AuSn2Bi [No. 166]; PBEsol; formation energy: 0.0 eV per atom
CaLaGaSn [Amm2]; r2SCAN+SOC; density of states within about 0.2 eV of the Fermi level: 0.450 states/eV per atom; mean Fermi velocity: 3.264 10⁵ m/s
Sc2AuS [No. 63]; r2SCAN; density: 6.871 g/cm³; mean distance to the nearest neighbour: 2.622 Å; lattice constant a: 3.702 Å; lattice constant b: 21.23 Å; lattice constant c: 3.922 Å; mean distance from the Au site to its 9 nearest neighbours: 2.871 Å
MnRhPd6 [No. 69]; PBEsol; net magnetic moment: 0.5 μB per atom